Simulation summary

Within PBEsol on HSE06 geometries, substitutional Fe on the Ga site paired with a N monovacancy in gallium nitride (charge +1, spin 5/2, about Cs symmetry, nucleus: Ga with 4 N at 1.94 to 1.95 Å, 3.2 Å from the atom with the most spin) is found to have a C_Q(⁶⁹Ga) of 4.55 MHz and a Voronoi spin population of the atom of 0.019 electrons.
A Ga monovacancy in monoclinic gallium(III) oxide (charge -2, spin 1/2, on the Ga site with 4 O at a mean 1.84 Å, about Cs symmetry, nucleus: Ga with 6 O at 1.87 to 2.21 Å, part of the defect, 6.55 Å from the atom with the most spin) was studied in PBEsol on HSE06 geometries (remark: the state is in doubt), where its C_Q(⁶⁹Ga) equals -35.8 MHz and its Voronoi spin population of the atom equals 0.000 electrons.